ScMoV4 (F-43m), on the lattice of ScMoCr4
functional: DFT-HSE06
lowest zone-center optical phonon frequency (negative if imaginary): 11.34 1/cm

krypton (P6₃/mmc, No. 194), 3 GPa
functional: PET-MAD-S 1.6+D3(BJ) (machine-learned potential)
lowest zone-center optical phonon frequency (negative if imaginary): 46.27 1/cm

In3GaSe4 (R3m), +0.8% uniaxial strain along [11-20]
functional: rVV10
lowest zone-center optical phonon frequency (negative if imaginary): 18.27 1/cm

Fe1 Ga5 Sc1 (P4/mmm, No. 123)
functional: HISS
lowest zone-center optical phonon frequency (negative if imaginary): 91.62 1/cm